InPd2Y (Fm-3m), r²SCAN geometry by r²SCAN (remark: the lattice has imaginary phonons at 295 K in one or more functionals) => product of bulk resistivity and electron mean free path, ρ₀λ, for constant mean free path 10.5 ×10⁻¹⁶ Ω m²
single hydrogen atom adsorbed on the clean β-Si3N4(0001) surface, 0.67 adsorbates per nm² by r2SCAN+rVV10 (remark: not checked against measurements; the surface is metastable, as it has a lower form) => adsorption energy (negative if bound) -3.40 eV, energy of adsorption from half an isolated H2 molecule -1.06 eV
the gas-phase dissociative ionization e⁻ + BH2(OtBu) → BH2⁺ + OtBu + 2 e⁻ by ωB97M-V//ωB97X-D3(BJ) (remark: not checked against measurements) => thermochemical threshold at 0 K 14.22 eV
Mo(NH)F5* → Mo(NH)F4* + F* on the Mo/N-terminated β-Mo2N(001) surface by RPBE//rev-vdW-DF2 => activation barrier relative to the adsorbed reactant 0.73 eV